With DFT-PBE, we obtain for Ga3SbAs2 in P3m1 a mass density of 5.157 g/cm3, a mean nearest-neighbour distance of 2.518 Å, a lattice parameter along the a axis of 4.178 Å, a lattice constant c of 10.24 Å and an average of the 4 shortest interatomic distances from the Sb site of 2.630 Å.
Calculations on SrLa2Sn3O9 in P-3m1 with DFT-PBEsol yield a mass density of 6.659 g/cm3, a mean nearest-neighbour distance of 2.202 Å, a lattice parameter along the a axis of 5.873 Å, a lattice constant c of 7.226 Å and an average of the 6 shortest interatomic distances from the Sn site of 2.084 Å.
Calculations on Pb3HfNb2O9 in P4/mmm with DFT-PBE yield a mass density of 9.031 g/cm3, a mean nearest-neighbour distance of 2.214 Å, a lattice parameter along the a axis of 4.103 Å, a lattice constant c of 12.34 Å and an average of the 6 shortest interatomic distances from the Nb site of 2.047 Å.
With DFT-PBE, we obtain for BAlP2 in R3m a mass density of 2.557 g/cm3, a mean nearest-neighbour distance of 2.090 Å, a lattice parameter along the a axis of 3.537 Å, a lattice constant c of 17.93 Å and an average of the 4 shortest interatomic distances from the B site of 2.094 Å.
With DFT-PBEsol, we obtain for NbMoCo2 in Cmmm a mass density of 9.825 g/cm3, a mean nearest-neighbour distance of 2.621 Å, a lattice parameter along the a axis of 5.337 Å, a unit-cell parameter b of 7.275 Å, a lattice constant c of 2.670 Å and an average of the 12 shortest interatomic distances from the Nb site of 2.637 Å.
Calculations on CuAu-ordered GaAlAs2 in P-4m2 with DFT-PBE yield a mass density of 4.328 g/cm3, a mean nearest-neighbour distance of 2.483 Å, a lattice parameter along the a axis of 4.062 Å, a lattice constant c of 5.732 Å and an average of the 4 shortest interatomic distances from the As site of 2.486 Å.
Calculations on Zr3SiO8 in P2/m with DFT-PBEsol yield a mass density of 5.161 g/cm3, a mean nearest-neighbour distance of 1.956 Å, a lattice parameter along the a axis of 4.673 Å, a unit-cell parameter b of 3.141 Å, a lattice constant c of 9.424 Å and an interaxial angle β in the conventional cell of 91.49 deg.
Calculations on MgAl2 in Fd-3m (+1.5% biaxial strain in the (001) plane) with DFT-PBEsol yield a mass density of 2.305 g/cm3, a mean nearest-neighbour distance of 2.845 Å, a minimum first-shell coordination distance d_min of Mg of 3.136 Å, a maximum distance from Mg to its first-shell neighbors of 3.322 Å and a strain perpendicular to the (001) plane of -1.396 %.
With rVV10, we obtain for GeBi2S2Te2 in R3m a mass density of 6.623 g/cm3, a mean nearest-neighbour distance of 2.894 Å, a lattice parameter along the a axis of 4.204 Å, a lattice constant c of 39.80 Å and a mean distance between the Bi site and its first-shell neighbors of 3.136 Å.
With DFT-PBE, we obtain for AgBiTa4O12 in P-1 a mass density of 6.598 g/cm3, a mean nearest-neighbour distance of 1.911 Å, a lattice parameter along the a axis of 5.696 Å, a unit-cell parameter b of 7.671 Å, a lattice constant c of 7.713 Å and an average of the 5 shortest interatomic distances from the Ta site of 1.970 Å.
Calculations on CdMnSeTe in R3m (antiferromagnetic order between adjacent (10-11) planes) with DFT-PBEsol yield a mass density of 5.456 g/cm3 and a mean nearest-neighbour distance of 2.593 Å.
In the lab, unstrained Nb (bc cubic, Im-3m) shows a density of 8.57 g/cm³ (293 K). With DFT-PBEsol, we obtain for bcc niobium (+1% (001) biaxial strain) a mass density of 8.743 g/cm3, a mean nearest-neighbour distance of 2.841 Å, a minimum first-shell coordination distance d_min of Nb of 2.841 Å, a maximum distance from Nb to its first-shell neighbors of 2.841 Å and a strain perpendicular to the (001) plane of -1.103 %.
With DFT-PBE, we obtain for MnLaYO4 in I4mm a mass density of 6.278 g/cm3, a mean nearest-neighbour distance of 2.080 Å, a lattice parameter along the a axis of 3.789 Å, a lattice constant c of 12.77 Å and an average of the 6 shortest interatomic distances from the Mn site of 2.049 Å.
As measured, NaCl (halite, Fm-3m) has a density of 2.17 g/cm³ (298 K). With DFT-PBE, we obtain for NaCl (sodium chloride) in F-43m a mass density of 1.595 g/cm3, a mean nearest-neighbour distance of 2.703 Å, a lattice parameter along the a axis of 6.243 Å and a minimum distance from Na to any other atom of 2.703 Å.
Calculations on MgAl2HfO6 in Imm2 with DFT-PBE yield a mass density of 5.968 g/cm3, a mean nearest-neighbour distance of 1.922 Å, a lattice parameter along the a axis of 5.198 Å, a unit-cell parameter b of 7.572 Å, a lattice constant c of 4.988 Å and a mean distance between the Mg site and its first-shell neighbors of 2.014 Å.
Experiment gives NiSi (Pnma) a density of 5.99 g/cm³. With DFT-PBE, we obtain for B2 nickel monosilicide a mass density of 6.314 g/cm3, a mean nearest-neighbour distance of 2.457 Å, a lattice parameter along the a axis of 2.837 Å and a minimum distance from Ni to any other atom of 2.457 Å.
Calculations on HfTiC2 in Cmmm with DFT-PBEsol yield a mass density of 8.941 g/cm3, a mean nearest-neighbour distance of 2.174 Å, a lattice parameter along the a axis of 3.241 Å, a unit-cell parameter b of 4.837 Å, a lattice constant c of 5.932 Å and an average of the 12 shortest interatomic distances from the C site of 2.642 Å.
Calculations on Ba2CeCrS6 in P4/mmm with DFT-PBEsol yield a mass density of 4.393 g/cm3, a mean nearest-neighbour distance of 2.602 Å, a lattice parameter along the a axis of 5.062 Å, a lattice constant c of 9.723 Å and an average of the 6 shortest interatomic distances from the Cr site of 2.431 Å.
Calculations on In3BP2As2 in Pm with DFT-PBEsol yield a mass density of 5.163 g/cm3, a mean nearest-neighbour distance of 2.319 Å, a lattice parameter along the a axis of 6.926 Å, a unit-cell parameter b of 3.991 Å, a lattice constant c of 7.004 Å and an interaxial angle β in the conventional cell of 109.6 deg.
With DFT-PBE, we obtain for Nb2MoN3 in Immm a mass density of 8.457 g/cm3, a mean nearest-neighbour distance of 2.182 Å, a lattice parameter along the a axis of 3.096 Å, a unit-cell parameter b of 4.399 Å, a lattice constant c of 9.338 Å and an average of the 6 shortest interatomic distances from the Nb site of 2.195 Å.
With DFT-PBE, we obtain for Pb2YBiO6 in P4/mmm a mass density of 8.383 g/cm3, a mean nearest-neighbour distance of 2.272 Å, a lattice parameter along the a axis of 4.336 Å, a lattice constant c of 8.516 Å and an average of the 6 shortest interatomic distances from the Y site of 2.183 Å.
With DFT-PBEsol, we obtain for CoPtFe2 in Pmmm a mass density of 12.47 g/cm3, a mean nearest-neighbour distance of 2.494 Å, a lattice parameter along the a axis of 2.643 Å, a unit-cell parameter b of 3.514 Å, a lattice constant c of 5.242 Å and an average of the 12 shortest interatomic distances from the Fe site of 2.585 Å.
With DFT-r2SCAN, we obtain for Ca3Sr in Pm-3m a mass density of 1.856 g/cm3, a mean nearest-neighbour distance of 4.036 Å, a lattice parameter along the a axis of 5.708 Å and an average of the 12 shortest interatomic distances from the Ca site of 4.036 Å.
As measured, AlN (F-43m) has a = 4.38 Å (zincblende, metastable polytype). As measured, AlN (phase not stated) has a density of 3.26 g/cm³ (298 K, hexagonal). With DFT-PBE, we obtain for zinc-blende aluminum nitride a mass density of 3.190 g/cm3, a mean nearest-neighbour distance of 1.906 Å, a lattice parameter along the a axis of 4.403 Å and an average of the 4 shortest interatomic distances from the Al site of 1.906 Å.